Calculated properties

Formula	Symmetry	Case	Functional	Remark	Result	experiment
cubic Y8CoRhPd6Sb8	F-43m, #216	-	r2SCAN+rVV10	-	E_form -1.15 eV per atom	-
triclinic LaGa3O3	P1, #1	-	r2SCAN	-	E_form -2.05 eV per atom	-
rhombohedral Li3C2I	R3m, #160	-	r2SCAN	-	atomic volume 19.0 Å3/atom	-
Ti3Si	P42/n	-	PBEsol	-	atomic volume 15.8 Å3/atom	-
tetragonal FeGa	P4/mmm, #123	-	r2SCAN	-	density 8.10 g/cm^3; energy relative to competing phases 17 meV per atom; atomisation energy per atom 3.85 eV per atom; DOS at E_F 0.21 per eV per atom	-
triclinic RhMo2Te4	P-1, #2	-	r2SCAN+rVV10	-	density 7.62 g/cm^3; energy relative to competing phases 9 meV per atom; atomisation energy per atom 4.32 eV per atom; DOS at E_F 0.35 per eV per atom	-
orthorhombic K3NaCd2Bi2O	Immm, #71	-	r2SCAN	-	E_form -0.68 eV per atom	-
rhombohedral Cr2O3	R32, #155	-	r2SCAN+U	-	largest local moment 2.43 Bohr magnetons; saturation magnetisation μ_0M_s 0.00 T; energy advantage of parallel spin alignment over the best alternative arrangement -78 meV per magnetic atom	Cr2O3 (corundum, R-3c): ordered moment 2.8 μB (for Cr, neutron diffraction)
cubic Na3SmSb2	Ia-3, #206	-	HSE06	4f levels left out	calculated band gap 1.86 eV	-
triclinic MgGa2GeO6	P-1, #2	-	r2SCAN	-	density 5.25 g/cm^3; energy relative to competing phases 22 meV per atom; atomisation energy per atom 5.03 eV per atom	-
orthorhombic Ti4Mn2Ge5	Ibam, #72	-	r2SCAN	-	calculated band gap 0.00 eV	-
orthorhombic RbAgSnBi2	Pnma, #62	nonmagnetic calculation	r2SCAN	-	density 6.73 g/cm^3; atomisation energy per atom 2.43 eV per atom; DOS at E_F 0.098 per eV per atom	-
tetragonal Cu4WO5	I4, #79	-	r2SCAN	-	density 6.61 g/cm^3; energy relative to competing phases 45 meV per atom; atomisation energy per atom 4.96 eV per atom	-
orthorhombic Sn5Si	Pma2, #28	-	r2SCAN	-	total magnetic moment per atom 0.00 μ_B/atom	-
rhombohedral AlTiN2	R-3m, #166	-	r2SCAN	-	atomic volume 8.9 Å3/atom	-
tetragonal Sc2Ge	I4/mmm, #139	-	r2SCAN	-	atomic volume 22.8 Å3/atom	-
BaTaAg	Pmma	-	r2SCAN	-	E_form -0.09 eV per atom	-
monoclinic SrRu2Te5	P21/c, #14	-	r2SCAN	-	calculated direct band gap 0.93 eV	-
hexagonal PdS2O7	P63/m, #176	-	vdW-DF-cx	-	atomic volume 20.4 Å3/atom	-
tetragonal CoHfS3	P4/mmm, #123	-	r2SCAN+rVV10	-	total magnetic moment per atom 0.00 μ_B/atom	-
tetragonal CuVF3	P4mm, #99	-	r2SCAN+U	-	E_form -2.48 eV per atom	-
CaAl5P3	Pm	-	r2SCAN	-	E_form -0.61 eV per atom	-
orthorhombic Cu10W8O29	Fmm2, #42	-	HSE06	-	calculated direct band gap 1.01 eV; calculated band gap with SOC 0.95 eV; density 6.71 g/cm^3; energy relative to competing phases 19 meV per atom	-
orthorhombic Zr2S5	Cmcm, #63	-	r2SCAN+rVV10	-	density 3.39 g/cm^3; energy relative to competing phases 60 meV per atom; atomisation energy per atom 5.44 eV per atom	Zr2S5 (phase not stated): density 4.1 g/cm³